Calculated properties

arsenic selenide (As2Se3), neutral missing selenium atom (V_Se) (site 1 of 2) in a sheet, 30-atom simulation cell by DFT (PBEsol) → vertical distance between the top and bottom atoms 3.219 Å, average outward displacement of the defect's nearest neighbors -0.272 Å, largest atomic shift in the host crystal 0.878 Å
ordered W0.5Mo0.5SSe, chlorine dopant on a selenium site (Cl_Se) in a sheet, 8.33% Cl-doped, at an in-plane biaxial strain of +2.25% by DFT (PBEsol) → vertical distance between the top and bottom atoms 3.301 Å, average bond length at the dopant site (3 nearest neighbors) 2.467 Å, areal strain based on area per atom 0.000 %
WSeTe, neutral missing tellurium atom (V_Te) in a sheet, 36-atom simulation cell by DFT (PBEsol) → vertical distance between the top and bottom atoms 3.796 Å, average outward displacement of the defect's nearest neighbors -0.073 Å, largest atomic shift in the host crystal 0.225 Å
poitevinite (H2CuSO5), two-dimensional structure, 1L by PBE+D3(BJ) → vertical distance between the top and bottom atoms 5.549 Å, lattice parameter a 4.692 Å, length of lattice vector b 7.179 Å